GW (G₀W₀@r2SCAN) gives K2YBiS4 [P2/m] (+0.75% uniaxial strain along [100]) a computed minimum direct band gap of 3.402 eV. DFT-HSE06 predicts that Sc2C [P-3m1] (-1% biaxial strain in the (0001) plane) has a computed E_g of 0.0 eV.